Calculated properties

When the neutral Li_i defect in V2WMoS8 (P-6m2) (36-atom simulation cell) is calculated with HSE03, the net spin magnetisation per cell is 5.028 Bohr magnetons and the maximum spin magnetic moment on a single atom is 1.173 Bohr magnetons. We ran HSE on Co substituting for Al in AgAlO2 (P63/mmc) (1 in 8) and found that its unit-cell parameter a is 2.885 Å, its lattice parameter c is 12.22 Å, its mean distance between the dopant and its 6 nearest neighbours is 1.924 Å and its change in cell volume per atom is -0.222 %.